DFT results

- YTi2Ir2, (100) film, about 8 Å thick (on the ordered crystal's own axes), with Pt for the outermost Ir: DFT-HSE06 magnetization M 0.4 μ_B/atom
- MgTi2Co3 (P4/mmm): DFT-r2SCAN magnetization M 0.2 μ_B/atom
- intermetallic MnFe2Ni (P4mm), (110)-oriented surface, 5.2-Å-thick slab: DFT-r2SCAN magnetization M 2.6 μ_B/atom
- intermetallic VRuIrGa (F-43m), (110)-oriented surface, 8.5-Å-thick slab: vdW-DF-cx magnetization M 0.0 μ_B/atom
- Ruddlesden-Popper Sr3Fe2O6 (I4/mmm), (101)-oriented surface, 11.2-Å-thick slab: DFT-HSE06 (remark: not the ground state) magnetization M 0.9 μ_B/atom
- Mn2Rh6B (Fm-3m), (111) surface, 4.5 Å film: DFT-PBEsol magnetization M 0.7 μ_B/atom
- Rb2MgMnF6 (P4/mmm): PBEsol+SOC (remark: not the ground state) magnetization M 0.5 μ_B/atom
- intermetallic CrAl4, (101)-oriented film, ~12 Å slab cut parallel to {215} of the tetragonal parent structure, with In occupying the outermost Al sites: DFT-PBEsol (remark: doubtful) magnetization M 0.2 μ_B/atom
- intermetallic RuCoCu2Al5 (Imm2), (010)-oriented surface, 18.5-Å-thick slab: MS-PBEl magnetization M 0.2 μ_B/atom
- BaIrPtS2O4 (C2): DFT-PBEsol magnetization M 0.1 μ_B/atom
- scandium manganese germanide ScMnGe (P4/nmm), (100)-oriented surface, 9.5-Å-thick slab: HSE03 magnetization M 1.0 μ_B/atom
- EuZnSbF (P4/nmm), (100) surface, 8.5 Å film: DFT-PBEsol magnetization M 1.7 μ_B/atom